Computed values

Compound	Symmetry	Theory	θ$_D$^el [K]
ordered Cd$_{0.6}$Hg$_{0.4}$S	Imm2, #44	PBEsol	193.1
AlNi$_2$B$_2$	Cmmm, #65	PBEsol	619.6